Computed values

Cs6AgAuSe2 (P-6m2) by WC => calculated band gap E$_{g}$ 1.8 eV
Ni2Fe (P2/m), +5.4% shear strain between [010] and [001] by EAM (force field) => E$_{strained}$ − E$_{unstrained}$ 14.00 meV atom⁻¹, shear component of the stress tensor 7.688 GPa
Hf$_{4}$InC$_{2}$As (P-6m2, No. 187) by r2SCAN => heat of formation -1.0 eV atom⁻¹
Ba$_{2}$CaB$_{2}$Se$_{6}$ (C2/m, No. 12) by r2SCAN0 => calculated lowest direct bandgap 3.534 eV
W5Co2Ni5 (C2/m) by r2SCAN => heat of formation 0.2 eV atom⁻¹
Pd$_{7}$Cd (Fm-3m, No. 225), -2.4% biaxial strain parallel to (110) by HISS => volume per atom 15 Å^3/atom
EuCuSF (P4/nmm, No. 129), +2% uniaxial strain parallel to [001] by ωB97X => calculated band gap E$_{g}$ 7.2 eV
NiAg$_{2}$Al$_{3}$ (P3m1, No. 156) by MACE-MPA-0 (machine-learned potential) => heat of formation -0.1 eV atom⁻¹